DFT results

| Crystal | System | Method | Remark | ΔE_rxn of O vacancy filling (½F2 reference, charge 0 → +1, EF = EC, negative when favored) [eV] | ΔE_rxn of O vacancy filling (½F2 reference, charge +2 → +1, EF = EC, negative when favored) [eV] |
|---|---|---|---|---|---|
| F_O in a-InGaZnO4 (cooling rate 3 K/ps) | O site with Zn–O bonds of 2.02 and 2.10 Å and In–O bonds of 2.07 and 2.12 Å before substitution | DD-PBE0 | a learned potential made the glass; not checked against measurements; one site in one model | -3.68 | -4.90 |